Calculated properties

ordered W0.5Mo0.5STe [P3m1], vanadium-on-tungsten substitution, 1 in 4
functional: DFT-PBE
remark: doubtful: it includes the strain energy of another functional's geometry
substitution energy: -0.57 eV

AlAs (aluminum arsenide), tellurium-on-arsenic substitution (TeAs), 1 in 16
functional: DFT-PBEsol
substitution energy: 1.13 eV

W2Mo2S7Se [P3m1], Sb substituting for S (site 2 of 7), 1 in 28
functional: PBE+D3(BJ)
substitution energy: 2.82 eV

M'-yttrium tantalate, chlorine-on-oxygen substitution (ClO) (4-fold site), 1 in 16
functional: DFT (r2SCAN)
remark: doubtful: it includes the strain energy of another functional's geometry
substitution energy: 5.60 eV

CuPt-ordered InGaAs2 [R3m], Mg substituting for In, 1 in 7
functional: MACE-MPA-0 (machine-learned potential)
substitution energy: -0.54 eV

β-Ge3N4 [P63/m], C substituting for N (site 1 of 2), 1 in 16
functional: DFT-PBE
substitution energy: 2.37 eV

barium silicide Ba5Si3 [P4/ncc], gallium-on-silicon substitution (GaSi) (next to 1 Si), 1 in 12
functional: DFT (r2SCAN)
substitution energy: 0.35 eV

La2O3 [P-3m1], F substituting for O (6-fold site), under -1% of biaxial strain in the (0001) plane, 1 in 18
functional: SevenNet-0 (machine-learned potential)
substitution energy: -0.38 eV

Ga2AlAsSb2 [P21], germanium-on-gallium substitution (GeGa) (next to 4 Sb), 1 in 8
functional: PET-MAD-S 1.6 (machine-learned potential)
substitution energy: 0.76 eV

niobium cadmium phosphide Nb2Cd3P4 [P-43m], aluminum-on-cadmium substitution (AlCd), 1 in 12
functional: DFT-PBEsol
substitution energy: -0.96 eV

ordered Ge1.5Si1.5N4 [R3], indium-on-germanium substitution (InGe), 1 in 6
functional: MACE-MPA-0 (machine-learned potential)
substitution energy: 1.93 eV

C15 ZrV2 [Fd-3m], Ru substituting for V, 1 in 16
functional: DFT (r2SCAN)
substitution energy: -2.46 eV

yttrium niobium selenide YNbSe4 [P2/m], titanium-on-niobium substitution (TiNb), 1 in 4
functional: rev-vdW-DF2
substitution energy: -0.68 eV

BaSrAl8 [C2/m], In substituting for Al (site 3 of 3), 1 in 24
functional: SCAN
remark: doubtful: it includes the strain energy of another functional's geometry
substitution energy: -0.23 eV

Mg6HgSn intermetallic [P4/mmm], zinc-on-tin substitution (ZnSn), 1 in 4
functional: PET-MAD-S 1.6 (machine-learned potential)
substitution energy: 0.61 eV

4H-silicon carbide, boron-on-carbon substitution (BC) (site 2 of 2), 1 in 16
functional: DFT (LDA)
remark: doubtful: it includes the strain energy of another functional's geometry
substitution energy: 2.12 eV